tetragonal AgCuMn2Sb2 (P-4m2) by PW91 => electronic density of states near the Fermi level (within about 0.4 eV) 0.453 states/eV per atom, largest atomic spin magnetic moment 3.885 Bohr magnetons
trigonal SnSi2Ge3 (P3m1) by DFT-LDA => electronic density of states near the Fermi level (within about 0.4 eV) 0.049 states/eV per atom
CsCl-type ScRu by r2SCAN meta-GGA => electronic density of states near the Fermi level (within about 0.4 eV) 0.778 states/eV per atom
orthorhombic Ga6SbBi5 (Pmm2), v_Ga^0 (site 4 of 4), supercell size: 24 atoms by DFT (PBEsol) => electronic density of states near the Fermi level (within about 0.4 eV) 0.359 states/eV per atom
trigonal SnPtSSe3 (P3m1), As_S, 1 out of 4 by rSCAN => electronic density of states near the Fermi level (within about 0.4 eV) 0.161 states/eV per atom
face-centered cubic Ir, Cu_Ir, 1 out of 27 by DFT-LDA => electronic density of states near the Fermi level (within about 0.4 eV) 0.955 states/eV per atom
trigonal Si3CGe2 (P3m1), Ga_Si (next to 3 C and 1 Ge), 8.33% Ga-doped, at a (0001) biaxial strain of +2.25% (ordered structure's axes) by r2SCAN meta-GGA => electronic density of states near the Fermi level (within about 0.4 eV) 0.109 states/eV per atom
rhombohedral PbSiGe2 (R3m), Al_Si, 1 out of 7 by DFT (PBE) => electronic density of states near the Fermi level (within about 0.4 eV) 0.158 states/eV per atom
Pb2Pd3As (R-3m), neutral Pb-on-Pd antisite, 24-atom cell by r2SCAN+rVV10 => electronic density of states near the Fermi level (within about 0.4 eV) 0.358 states/eV per atom
trigonal CoCuGa3 (P3m1), Zn_Co, 1 out of 6 by DFT (PBE) => electronic density of states near the Fermi level (within about 0.4 eV) 0.310 states/eV per atom
trigonal VMoS2Se2 (P3m1), Va_Mo^0, supercell size: 24 atoms by DFT-LDA => electronic density of states near the Fermi level (within about 0.4 eV) 0.678 states/eV per atom, spin polarisation in the vicinity of the Fermi level -2.59 %, total magnetic moment per cell 1.319 Bohr magnetons, largest atomic spin magnetic moment 0.310 Bohr magnetons
orthorhombic ScZr3N (Cmcm) by DFT (PBEsol) (remark: doubtful: the average over energy may be far from the value at the Fermi level itself, and can even change the other way) => electronic density of states near the Fermi level (within about 0.4 eV) 0.715 states/eV per atom
Hf5CN4 (I4/m), neutral Hf vacancy (next to 2 C and 4 N), 30-atom cell by DFT (PBE) => electronic density of states near the Fermi level (within about 0.4 eV) 0.232 states/eV per atom
A15 Mo3Ga, Si_Ga, 1 out of 8 by r2SCAN meta-GGA => electronic density of states near the Fermi level (within about 0.4 eV) 0.433 states/eV per atom
orthorhombic CuAlSe2 (Amm2) by DFT-LDA => electronic density of states near the Fermi level (within about 0.4 eV) 0.197 states/eV per atom
trigonal NbSSe (P3m1) by DFT (PBEsol) (remark: doubtful) => electronic density of states near the Fermi level (within about 0.4 eV) 0.687 states/eV per atom
TaMoS3Se (P3m1), As substituting for S (site 3 of 3), 8.33% As by vdW-DF-cx (remark: doubtful: the average over energy may be far from the value at the Fermi level itself, and can even change the other way) => electronic density of states near the Fermi level (within about 0.4 eV) 0.386 states/eV per atom
O1-CoO2 (P-3m1), Cl substituting for O, 1 in 18 by rev-vdW-DF2 => electronic density of states near the Fermi level (within about 0.4 eV) 0.879 states/eV per atom, spin polarisation in the vicinity of the Fermi level -36.37 %, total magnetic moment per cell 5.802 Bohr magnetons, largest atomic spin magnetic moment 0.541 Bohr magnetons
NiAl5 (Cmmm), neutral Al-on-Ni antisite, 36-atom cell by optB88-vdW => electronic density of states near the Fermi level (within about 0.4 eV) 0.428 states/eV per atom
cubic CuIr3 (Pm-3m) by DFT (PBEsol) => electronic density of states near the Fermi level (within about 0.4 eV) 1.366 states/eV per atom, VRH shear modulus G 130.6 GPa, isotropic Young's modulus in the Voigt–Reuss–Hill (VRH) scheme 345.2 GPa, highest phonon frequency at q = 0 for the cell used in the calculation 212.5 cm-1, polarization-averaged intraband plasma energy 6.504 eV, ρ0λ averaged over transport directions 5.072 10⁻¹⁶ Ω m²
orthorhombic AgCuAl6 (Pmmm), Pd_Cu, 1 out of 4 by DFT (PBE) (remark: doubtful) => electronic density of states near the Fermi level (within about 0.4 eV) 0.314 states/eV per atom
trigonal Au3Sb4Sn2 (P-3m1), Ga_Sb (site 2 of 2), with 25% gallium by DFT (PBEsol) => electronic density of states near the Fermi level (within about 0.4 eV) 0.380 states/eV per atom
monoclinic Be2Si2As3P (Pm), Ga_Si (next to 2 As and 2 P), 1 out of 8 by DFT (PBEsol) => electronic density of states near the Fermi level (within about 0.4 eV) 0.115 states/eV per atom
tetragonal CoNiSi4 (P4/mmm) by SCAN => electronic density of states near the Fermi level (within about 0.4 eV) 0.183 states/eV per atom
trigonal HfMoN2 (P3m1) by DFT (PBE) => electronic density of states near the Fermi level (within about 0.4 eV) 0.537 states/eV per atom
BaNb3O6 (R3m) by r2SCAN meta-GGA => electronic density of states near the Fermi level (within about 0.4 eV) 0.377 states/eV per atom
orthorhombic WTiGe2 (Pmm2), Ga_Ge (next to 6 Ge, 2 Ti and 4 W), with 12.5% gallium by LAK => electronic density of states near the Fermi level (within about 0.4 eV) 0.416 states/eV per atom
trigonal Si2GeSn (P3m1), Pb_Sn, 1 out of 9 by DFT (PBEsol) => electronic density of states near the Fermi level (within about 0.4 eV) 0.102 states/eV per atom
Y2Al2GeSi (C2/m) by r2SCAN meta-GGA => electronic density of states near the Fermi level (within about 0.4 eV) 0.282 states/eV per atom
Re3N (Amm2), Nb substituting for Re (12-fold site), under +3% of biaxial strain in the (11-20) plane, 1 in 24 by DFT (PBEsol) => electronic density of states near the Fermi level (within about 0.4 eV) 0.489 states/eV per atom
trigonal GeSi3C3Sn (P3m1), Cu_i^0, supercell size: 32 atoms by PBE+D3(BJ) => electronic density of states near the Fermi level (within about 0.4 eV) 0.140 states/eV per atom
cubic Fe4N (Pm-3m), O_N, with 12.5% oxygen by DFT (PBEsol) => electronic density of states near the Fermi level (within about 0.4 eV) 1.068 states/eV per atom, spin polarisation in the vicinity of the Fermi level -36.19 %, total magnetic moment per cell 72.87 Bohr magnetons, largest atomic spin magnetic moment 2.917 Bohr magnetons